Simulation summary

Formula & Space group & System & Method & Remark & Result \\
\hline
iron cobalt silicide (FeCoSi) & No. 62 & -1.2% biaxial strain in the (010) plane & r²SCAN & - & net magnetic moment μ 0.90 μB per atom \\
Ce$_2$Cl$_5$S$_2$ & No. 65 & - & SevenNet-0 (machine-learned potential) & - & volume per atom 34.5 Å³ per atom \\
C$_8$H$_{18}$As$_2$O$_4$ & No. 12 & at 1 GPa & PET-MAD-S 1.6+D3(BJ) (machine-learned potential) & - & volume per atom 9.7 Å³ per atom \\
cubic silver orthophosphate & - & +1.6% uniaxial strain along [001] & sX-LDA & - & computed electronic band gap 1.84 eV \\
intermetallic IrCu$_3$ & No. 12 & +2% biaxial strain in the (001) plane, other dimensions held & r²SCAN & doubtful & E(ε) − E(0) 12.73 meV/atom \\
Hg$_4$Se$_2$Te$_3$Zn & No. 119 & - & r²SCAN & - & volume per atom 31.7 Å³ per atom \\
CrGa & I41/amd & - & GGA-PBEsol & not the ground state & net magnetic moment μ 0.98 μB per atom \\
Si2Ge3 & R3m & - & HSE06 & - & computed smallest direct gap 1.484 eV \\